Calculated properties

Compound; Symmetry; Method; Atomic volume [Å³/atom]
HgCu2GeS3Se; Cm; r2SCAN; 20.7